Simulation summary

revPBE+D3 predicts that rock-salt rubidium fluoride has a longitudinal elastic wave velocity of 3.33 km s⁻¹, a shear sound velocity of 1.87 km s⁻¹ and a Debye temperature θ_D of 213 K. As measured, it has a longitudinal speed of sound of 3.416 km/s (rock salt, 295 K, Hill average of single-crystal constants, ultrasonic pulse), a transverse speed of sound of 1.828 km/s (rock salt, 295 K, Hill average of single-crystal constants, ultrasonic pulse) and a Debye temperature of 228 K. BEEF-vdW gives pyrite-type ruthenium disulfide a length of lattice vector a of 5.678 Å. In experiments on it, a = 5.6 Å (pyrite, 298 K, X-ray diffraction). LAK gives pyrite-type manganese diselenide (Pa-3, #205) a site-resolved spin magnetic moment of Mn of 4.45 μ_B. Experiment gives it an ordered moment of 5 μB (pyrite, for Mn). LAK predicts that Pb2V2O5(SeO3)2 (P-1, #2) has a length of lattice vector a of 6.925 Å, a unit cell dimension b of 7.263 Å, a c-axis lattice parameter of 10.006 Å, a unit cell angle ∠(b, c) of 96.71 °, an angle β between lattice vectors a and c of 93.34 ° and an angle between the a and b axes of 95.32 °.